Simulation summary

With DD-PBE0 on HSE06 geometries, we obtain for Ga on Si's site next to vanadium (V, which isn't a vacancy) on Si's site in 4H-SiC in P63mc (4H polytype, charge -1, spin 1/2, on the hexagonal site of Si and the quasi-cubic site of Si, about Cs symmetry, nucleus: V with 4 C at 1.92 to 1.98 Å, part of the defect and with the most spin) (remark: transition-metal guests' couplings missed their lab check; the orbital term is left out, and may be large) an A_iso(⁵¹V) of -62.4 MHz and a ⁵¹V anisotropic hyperfine coupling constant b (A_∥ = A_iso + 2b) of -90.6 MHz. With PBEsol on HSE06 geometries, we obtain for vanadium (V, which isn't a vacancy) on Ge's site in rutile GeO2 in P42/mnm (charge 0, spin 1/2, about D2h symmetry, nucleus: V with 6 O at 1.91 to 1.92 Å, part of the defect and with the most spin) (remark: transition-metal guests' couplings missed their lab check; the orbital term is left out, and may be large) an A_iso(⁵¹V) of -91.4 MHz and a ⁵¹V anisotropic hyperfine coupling constant b (A_∥ = A_iso + 2b) of -98.0 MHz.